We ran HSE06 on NaSrAs in P-62m and found that its computed lowest direct bandgap is 1.60 eV.
When Rb2Zn3O4 in Iba2 is calculated with r²SCAN+rVV10, the computed lowest direct bandgap is 1.88 eV.
We ran HSE06 on TlCu$_3$S$_2$ in P-3m1 and found that its computed lowest direct bandgap is 1.71 eV.
When ZnAc$_2$O$_4$ in I4/mmm is calculated with HSE06, the computed lowest direct bandgap is 2.75 eV.
When zinc monosulfide (ZnS) in C2/m is calculated with r2SCAN, the computed lowest direct bandgap is 2.79 eV. As measured, ZnS (β, F-43m) has a band gap of 3.66 eV.
We ran HSE06 on sinhalite (MgAlBO$_4$) and found that its computed lowest direct bandgap is 8.41 eV.
When NaAlTe2 in I4/mcm is calculated with HSE06, the computed lowest direct bandgap is 2.03 eV.
When K$_2$NaAlO$_3$ in C2/m is calculated with HSE06, the computed lowest direct bandgap is 4.73 eV.
When 1T-hafnium(IV) sulfide in P-3m1 is calculated with r²SCAN+D4, the computed lowest direct bandgap is 2.24 eV.
When Ba$_2$P$_7$Cl in P2$_1$/m is calculated with HSE06, the computed lowest direct bandgap is 2.51 eV.
When ScAl$_3$SiC$_4$ in P3m1 is calculated with HSE06, the computed lowest direct bandgap is 2.73 eV.
We ran HSE06 on Ba$_2$InO$_3$Cl in P4/nmm and found that its computed lowest direct bandgap is 4.10 eV.